Computed values

near-interface arsenic vacancy in the Al$_2$O$_3$/Ga-terminated GaAs(001) stack, 1.7 Å deep in GaAs, measured from interface 1 (upper cation-terminated (001) face of GaAs against Al$_2$O$_3$), 4 Ga neighbours by DFT-HSE06 (remark: one site in one model; a metastable level; the defect moves or rebonds away from this site; includes a wider rearrangement of the stack; not converged with the cell's size; this method missed its lab check) -> E$_t$ − E$_v$ (0/-1), GaAs 0.91 eV, CTL (0/-1) depth below the GaAs CBM 0.34 eV, trap energy E$_T$ − E$_V$ for the 0/-1 transition, with respect to the a-Al$_2$O$_3$ valence band 3.67 eV, (0/-1) charge transition level below the CBM of amorphous Al$_2$O$_3$ 1.77 eV
tetragonal SrTiO$_3$ (space group #140), vanadium dopant on a Ti site, charge +1, atom: Ti with 6 O at 1.85 to 2.15 Å, 3.9 Å from the defect by HSE06 ΔSCF on r²SCAN geometries (remark: such values missed their lab check, which had only other elements) -> Ti 2p binding energy shift with respect to the pristine bulk -0.05 eV
BN (space group F-43m), Zr on B's site, neutral, 1 unpaired electron, 1e20 defects/cm³ by HSE06 (partly with r²SCAN force constants) + T-matrix and Boltzmann transport (remark: the same calculation in r2SCAN missed its lab check; leaves out scattering by the defect's spin or reorientation; from a small supercell, whose images affect the defect strongly; the force constants are rough) -> κ$_{ph}$ at T = 200 K 313 W/(m·K), κ$_{ph}$ at T = 400 K 258 W/(m·K), κ$_{ph}$ at T = 600 K 234 W/(m·K)
amorphous In-Ga oxide (In:Ga = 1:2), O atom (neighbours Ga at 1.94 Å (which has 5 O), In at 2.20 Å (6 O), In at 2.22 Å (5 O), In at 2.46 Å (5 O); 1.55 Å from the defect) at an O vacancy (charge 0; the missing O was bonded to 2 In and 1 Ga; nearest metals Ga at 1.6 Å, In at 1.7 Å, In at 2.7 Å, In at 2.9 Å and Ga at 3.4 Å), 1 eV broadening, energy scale calibrated to ZnO's measured peak by LAK with a full core hole on r²SCAN geometries (remark: such values missed their lab check; a learned potential made the glass) -> O K-edge absorption threshold (taken at a cross-section of 0.25 Mb) 530.82 eV, normalized first moment of the O K-edge XAS spectrum over 528–548 eV 538.64 eV, photon energy of the 1st of 4 absorption maxima at the oxygen K edge 531.6 eV, position of the 2nd of 4 oxygen K-edge absorption peaks 533.7 eV, photon energy at the 3rd of 4 O K-edge absorption maxima 539.5 eV, O K-edge XAS peak position (4th of 4 peaks) 545.8 eV
N on Si's site near the interface of pseudomorphic Si0.75Ge0.25 on Si(001), 0.3 Å into the Si0.75Ge0.25 from interface 1, at a site bonded to 1 Ge + 3 Si, Fermi level at the VBM of Si0.75Ge0.25, against N2 molecules and Si by HISS (remark: one site in one model; not checked against measurements) -> E$_f$ (q = +1) 1.55 eV, E$_f$ (q = 0) 1.67 eV, E$_f$ (q = -1) 2.51 eV
wurtzite AlN, $\mathrm{H_{i}}$-$\mathrm{Zn_{Al}}$, charge +1, spin 1/2, about Cs symmetry, nucleus: N with 3 Al at 1.90 to 1.94 Å and 1 Zn at 2.04 Å, with the most spin by DFT-HSE06 -> atomic p spin population ρ$_p$ (PAW sphere) 0.333 electrons
pristine Mo(110) slab, band of the Si-C stretch of CH3 bonded to Si (one mode per cell) at the reacting site after the step SiHMe3 → SiMe3* + H*, cell area 1.1 nm² by DFT-PBEsol (remark: the product may have lower forms) -> mean internuclear distance r of the bonds taking part in the stretch 1.897 Å
cubic HfN (space group #225), point defect $\mathrm{Cd_{Hf}}$, Δμ$_i$ ≤ 0 and vacancy E$_f$ ≥ 0 as the only bounds on the rich limits, no limits from other compounds by RPBE on r²SCAN geometries (remark: not checked against measurements) -> Cd impurity formation energy in the Hf-rich limit, referenced to bulk Cd 3.92 eV, Cd impurity formation energy in the N-rich limit, referenced to bulk Cd 3.15 eV
corundum-type Ga$_2$O$_3$, point defect $\mathrm{Ni_{Ga}}$, net charge: -1, number of unpaired electrons: 2 by DFT-r2SCAN -> distance of the nickel atom from its nominal lattice position 0.03 Å
[In(C$_3$H$_4$N$_2$)$_2$(OH)(H$_2$O)$_3$]²⁺(aq), octahedral, singlet, ligand bound by 2 ring N, protonated at ring N ×2; ligand, in any protonation state: imidazole by B3LYP-D4/C-PCM with no outer waters -> bond distance d(O–H) for the H with the most positive atomic charge 0.972 Å, zero-point energy 610.8 kJ mol⁻¹, coordination number of the In center 6
amorphous oxide of In and Zn in the atomic ratio 2:1, Zn atom (bonded to 5 O at 1.90 to 2.48 Å), defect-free quenched configuration #4 by DFT-r2SCAN (remark: such values missed their lab check; a learned potential made the glass) -> C_Q(⁶⁷Zn) 46.3 MHz, asymmetry η$_Q$ of the quadrupole coupling tensor 0.61
gas-phase Pt(CH$_2$CHCH$_2$)$_2$ + GeH$_4$ ligand-exchange product complex before dissociation into PtH(CH$_2$CHCH$_2$) and GeH$_3$CH$_2$CHCH$_2$, singlet spin state by PBE0-D3(BJ)//ωB97X-D3(BJ) (remark: not checked against measurements) -> enthalpy relative to the separated reactants at 298 K -42.5 kJ mol⁻¹